Computed values

We ran BEEF-vdW on HP1-S2Si (P21/c) (remark: doubtful) and found that its average electron effective mass is 0.94 mₑ.
When Co3Ni4RuSi4 (Cm) is calculated with HSE, the spin polarization near the Fermi level is 4.09 % and the maximum local spin moment is 1.653 μ_B.
When Br5Cs2OTa (I4mm) (fixed Cs2TaOCl5 cell) is calculated with DD-RSH-CAM, the calculated band-gap energy is 4.19 eV.
We ran sX-LDA on CaIPZr (R3m) (remark: doubtful: the average over energy may be far from the value at the Fermi level itself, and can even change the other way) and found that its near-Fermi-level density of states (DOS, window half-width ≈ 0.2 eV) is 0.424 states/eV per atom.
When Ti2Mo5Co (Pmmm) (+3% uniaxial strain along [100]) is calculated with GGA-PBEsol, the net magnetic moment μ is 0.10 μB/atom.
When Eu3SnTe5Zn (R3m) (1 GPa) is calculated with GGA-PBEsol, the spin polarization near the Fermi level is 92.77 % and the maximum local spin moment is 6.841 μ_B.
We ran r²SCAN on SbTa5 (P-62m) and found that its near-Fermi-level density of states (DOS, window half-width ≈ 0.2 eV) is 0.919 states/eV per atom and its total energy with respect to the P2/m structure is 248.3 meV atom⁻¹.
We ran OFR2 on CoMo2Ru7 (P3m1) and found that its near-Fermi-level density of states (DOS, window half-width ≈ 0.2 eV) is 0.963 states/eV per atom, its spin polarization near the Fermi level is -2.60 % and its maximum local spin moment is 1.017 μ_B.
When BaILuO6 (P312) is calculated with GGA-PBEsol, the average electron effective mass is 0.58 mₑ.
When HfP4Zr3 (P-6m2) is calculated with vdW-DF-C09 (remark: doubtful: it includes the strain energy of another functional's geometry), the formation enthalpy is -1.47 eV atom⁻¹.
When Al5As2P2Sb (R3m) is calculated with PET-OMAD-S (machine-learned potential), the lowest optical phonon frequency at Γ (imaginary shown as negative) is 43.28 cm-1.
When PbSn8 (I4/mmm) is calculated with r2SCAN+SOC (remark: doubtful: it includes the strain energy of another functional's geometry), the formation enthalpy is 0.23 eV atom⁻¹.
When AlBaCuS3 (Cmcm) is calculated with r²SCAN, the volumetric mass density is 4.461 g/cc, the average nearest-neighbour interatomic distance is 2.454 Å, the lattice constant a is 3.765 Å, the unit-cell parameter b is 13.24 Å, the c is 9.681 Å and the average nearest-neighbor distance at the 6-coordinate Al site is 2.513 Å.
We ran PBEsol+DMFT on Ni2PtAl3 (P3m1) and found that its highest long-lived on-site d-electron moment in the paramagnetic (PM) phase is 0.090 μ_B, its maximum short-time (τ = 0) d-shell moment is 0.980 μ_B and its mass enhancement m*/m is 1.208.
When Al5As4In2P3 (R3m) is calculated with PET-OMat-S (machine-learned potential), the C44 is 32.84 GPa, the Poisson's ratio νH in the Hill approximation is 0.262, the theoretical Vickers hardness (Hv, empirical model) is 5.603 GPa, the vL (polycrystal) is 5.539 km s⁻¹, the shear sound speed (polycrystalline) is 3.144 km s⁻¹ and the Debye temperature (elastic) is 361.2 K.
When Ir4Pt5 (I4/mmm) (fixed Co4Pt5 cell) is calculated with GGA-PBEsol, the average nearest-neighbour interatomic distance is 2.630 Å and the average nearest-neighbor distance at the 12-coordinate Ir site is 2.650 Å.